formula	system	functional	remark	¹⁷⁷Hf Fermi contact hyperfine interaction [MHz]	¹⁷⁷Hf anisotropic hyperfine parameter b (A∥ = a + 2b) [MHz]
ferroelectric orthorhombic HfO2	La–F complex (La(Hf)–F(O)), charge +1, spin 1/2, on the O site with 3 Hf at a mean 2.10 Å, about C1 symmetry, nucleus: Hf with 7 O at 2.01 to 2.33 Å, 2.09 Å from the atom with the most spin	HSE06	a lower, rearranged state exists; the electron may be partly the host's own; the isotropic part lacks core polarization	-24.4	-1.04